Calculated properties

We ran r2SCAN+U on ZnV₂O₄ in I4₁/a and found that its lowest optic-mode frequency ω_opt,min is 169 1/cm.